{"compound": "In4Ga4P3As5", "space_group": "P3m1, #156", "system": "Sn_{P} center (next to 3 Ga and 1 In), 1 in every 9 substituted", "method": "SevenNet-l3i5 (machine-learned potential)", "substitution energy [eV]": 0.6}
{"compound": "ScGe2TaO8", "space_group": "I-4m2, #119", "system": "N_{O} center (site 1 of 2), 1 in every 32 substituted", "method": "WC", "remark": "doubtful: it includes the strain energy of another functional's geometry", "substitution energy [eV]": 4.5}
{"compound": "InGa5PAs5", "space_group": "P2, #3", "system": "Te_{As} center (site 3 of 3), 1 in every 10 substituted", "method": "MACE-MPA-0+D3(BJ) (machine-learned potential)", "substitution energy [eV]": 0.2}
{"compound": "HfSnTe4", "space_group": "P3m1", "system": "Pb substituting for Sn, 1 in 4", "method": "PET-MAD-S 1.6 (machine-learned potential)", "remark": "doubtful: it includes the strain energy of another functional's geometry", "substitution energy [eV]": 0.4}
{"compound": "TaNbCAs", "space_group": "P-6m2, #187", "system": "Bi_{As} center (next to 6 Nb), 1 in every 8 substituted", "method": "AM05", "remark": "doubtful: it includes the strain energy of another functional's geometry", "substitution energy [eV]": 2.3}
{"compound": "AlSb", "space_group": "F-43m", "system": "Pt substituting for Al, 1 in 27", "method": "r²SCAN", "remark": "doubtful", "substitution energy [eV]": 1.3}
{"compound": "Si2N2O", "space_group": "Cmc21", "system": "Cd substituting for Si, 1 in 16", "method": "BLYP", "remark": "doubtful: it includes the strain energy of another functional's geometry", "substitution energy [eV]": 8.2}
{"compound": "NbCo2Al3", "space_group": "P4/mmm, #123", "system": "Cd_{Al} center (8-fold site), 1 in every 12 substituted", "method": "r2SCAN+rVV10", "substitution energy [eV]": 2.5}
{"compound": "Cd3HgSe2Te2", "space_group": "Pm", "system": "P substituting for Se (next to 3 Cd and 1 Hg), 1 in 8", "method": "r²SCAN", "substitution energy [eV]": 1.8}
{"compound": "BaZn2Sb2", "space_group": "I4/mmm, #139", "system": "S_{Sb} center, 1 in every 10 substituted", "method": "HSE06", "remark": "doubtful: it includes the strain energy of another functional's geometry", "substitution energy [eV]": -0.6}
{"compound": "Tl3PO4", "space_group": "P6_3, #173", "system": "Sb_{P} center, 1 in every 4 substituted", "method": "LDA", "remark": "doubtful: it includes the strain energy of another functional's geometry", "substitution energy [eV]": 5.1}
{"compound": "BaCu2O2", "space_group": "I41/amd", "system": "Au substituting for Cu, 1 in 12", "method": "r2SCAN+rVV10", "remark": "doubtful: it includes the strain energy of another functional's geometry", "substitution energy [eV]": 0.5}
{"compound": "cubic CaF2", "system": "Zn_{Ca} center, 1 in every 8 substituted", "method": "LDA", "substitution energy [eV]": 5.8}
{"compound": "scheelite LaNbO4", "system": "Re_{Nb} center, 1 in every 8 substituted", "method": "vdW-DF2", "remark": "doubtful: it includes the strain energy of another functional's geometry", "substitution energy [eV]": 5.3}
{"compound": "Sc2RuZn4", "space_group": "P4/nmm, #129", "system": "Ga_{Zn} center, 1 in every 16 substituted", "method": "HSE06", "substitution energy [eV]": -0.4}
{"compound": "Sc5Hf3N8", "space_group": "R-3m", "system": "Cl substituting for N (next to 2 Hf and 4 Sc), 1 in 16", "method": "r²SCAN", "remark": "doubtful", "substitution energy [eV]": 4.1}
{"compound": "PtPd5Cu6", "space_group": "C2/m, #12", "system": "Au_{Cu} center (next to 6 Pd and 2 Pt), 1 in every 18 substituted", "method": "HSE06", "remark": "doubtful: it includes the strain energy of another functional's geometry", "substitution energy [eV]": 0.4}
{"compound": "YAg5", "space_group": "F-43m, #216", "system": "Pt_{Ag} center (6-fold site), 1 in every 20 substituted", "method": "HSE06", "substitution energy [eV]": -1.1}
{"compound": "Zr6AuBi2", "space_group": "P31m, #157", "system": "Hf_{Zr} center (11-fold site), 1 in every 18 substituted", "method": "PBEsol", "substitution energy [eV]": 0.4}
{"compound": "La5Sn3O", "space_group": "P6_3/mcm, #193", "system": "C_{O} center, 1 in every 4 substituted", "method": "r²SCAN", "substitution energy [eV]": 5.2}
{"compound": "K2CaSnO4", "space_group": "P2/m, #10", "system": "S_{O} center (next to 1 Ca and 2 Sn), 1 in every 16 substituted", "method": "SevenNet-0 (machine-learned potential)", "substitution energy [eV]": 2.4}
{"compound": "delafossite AgAlO2", "space_group": "R-3m", "system": "Hg substituting for Ag, 1 in 7", "method": "r²SCAN", "substitution energy [eV]": 1.1}
{"compound": "Cd2Zn3S2Te3", "space_group": "Cm, #8", "system": "Ga_{Cd} center (next to 4 Te), 1 in every 6 substituted", "method": "r2SCAN+D3(BJ)-ATM", "substitution energy [eV]": 0.8}
{"compound": "In6GaAs7", "space_group": "I-4m2, #119", "system": "Hg_{In} center (site 1 of 3), 1 in every 12 substituted", "method": "SOGGA", "substitution energy [eV]": 1.1}
{"compound": "Pd3AuSn2Sb6", "space_group": "R-3, #148", "system": "Cd_{Pd} center, 1 in every 6 substituted", "method": "PBEsol", "substitution energy [eV]": 1.6}
{"compound": "Hf3Co2Cu", "space_group": "P4/mmm, #123", "system": "Pd_{Cu} center, 1 in every 4 substituted", "method": "r²SCAN", "remark": "doubtful: the cells may be in different spin or electronic states, so their differences needn't come from the stated change", "substitution energy [eV]": -3.4}
{"compound": "Sr2OsO6", "space_group": "P-3, #147", "system": "Y_{Sr} center, 1 in every 6 substituted", "method": "PBEsol", "substitution energy [eV]": -1.8}
{"compound": "AlB2", "space_group": "P6/mmm, #191", "system": "Ga_{B} center, 1 in every 48 substituted", "method": "r2SCAN+D4", "substitution energy [eV]": 3.6}
{"compound": "Hf4BN2", "space_group": "Cmcm", "system": "S substituting for N, 1 in 12", "method": "MACE-MPA-0 (machine-learned potential)", "substitution energy [eV]": 1.5}
{"compound": "Mg4IrZn", "space_group": "I4/mcm, #140", "system": "Pt_{Ir} center, 1 in every 8 substituted", "method": "LDA", "remark": "doubtful: it includes the strain energy of another functional's geometry", "substitution energy [eV]": -0.8}
{"compound": "LaAuO3", "space_group": "P2_1/m, #11", "system": "Mg_{Au} center, 1 in every 6 substituted", "method": "r²SCAN", "substitution energy [eV]": -3.2}
{"compound": "γ-TeO2", "system": "P_{O} center (next to 1 Te), 1 in every 16 substituted", "method": "HSE06", "remark": "doubtful", "substitution energy [eV]": 4.1}